Calculated properties

Crystal  Symmetry  Case  Method  Remark  Result  experiment
rock salt KI  -  -  hybrid DFT (HSE06)  -  calculated lowest direct band-gap energy E<sub>dir</sub> 4.915 eV  band gap 6.3 eV (rocksalt, 80 K, direct, Γ15(3/2)-Γ1 interband threshold, optical absorption)
trigonal GaAl<sub>2</sub>NP<sub>2</sub>  P3m1  (0001) in-plane biaxial strain of -1.5%  PBE0  -  calculated electronic band gap 1.5 eV  -
hcp Lu  -  ε_[0001] = +2%, uniaxial  PET-OMAD-S (machine-learned potential)  -  strain energy 2.956 meV atom⁻¹; σ (uniaxial, tension positive) 1.754 GPa  -
CsCl-type ScCu  -  -  PET-OMAD-S (machine-learned potential)  without LO-TO splitting  highest-frequency Γ mode without LO–TO splitting 195 cm^-1  -
cubic Hf<sub>3</sub>TiC<sub>4</sub>  Pm-3m  -  optB88-vdW  -  D(E) averaged from about 0.4 eV below to about 0.4 eV above E<sub>F</sub> 0.149 states/eV per atom  -
RhO2  P42/mnm  at 3 GPa  DFT (PBEsol)  -  ρ<sub>0λ</sub> along c 11.89 10⁻¹⁶ Ω m²  -
AlB2-type HfB<sub>2</sub>  P6/mmm  -  revPBE  -  D(E) averaged from about 0.2 eV below to about 0.2 eV above E<sub>F</sub> 0.099 states/eV per atom  -
hexagonal AgSb  P-6m2  -  PBE+D3  without LO-TO splitting  highest-frequency Γ mode without LO–TO splitting 130 cm^-1  -